Simulation summary

## rhombohedral Sb₂S₂Se [R3̄m], -2.25% biaxial strain parallel to (0001)
rVV10 results
average of the two in-plane principal stresses (tension taken as positive): -2.260 GPa

## rhombohedral Sn₅S₂Se₂Te [R3m], (101̄0)-plane biaxial strain: +2.4%, cell clamped out of plane
DFT-r2SCAN results
average of the two in-plane principal stresses (tension taken as positive): 1.583 GPa

## monoclinic In₂SnBi₂ [C2/m], -1% biaxial strain parallel to (100)
DFT-PBEsol results
average of the two in-plane principal stresses (tension taken as positive): -0.753 GPa

## SnSi4Ge2C [Cm], -3% biaxial strain in the (001) plane
HISS results
average of the two in-plane principal stresses (tension taken as positive): -5.056 GPa

## Sn3Si4C3 [R3m], +2% biaxial strain in the (0001) plane
DFT-r2SCAN results
average of the two in-plane principal stresses (tension taken as positive): 3.569 GPa

## AgAuSn8 [C222], +2% biaxial strain in the (100) plane, other dimensions held
r2SCAN+SOC results
average of the two in-plane principal stresses (tension taken as positive): 2.325 GPa

## rhombohedral BaBiO₃, +0.75% biaxial strain parallel to (112̄0)
DFT-HSE06 results
average of the two in-plane principal stresses (tension taken as positive): 0.726 GPa

## CdZn3O4 [R3m], -2.4% biaxial strain in the (11-20) plane
DFT-PBEsol results
average of the two in-plane principal stresses (tension taken as positive): -4.057 GPa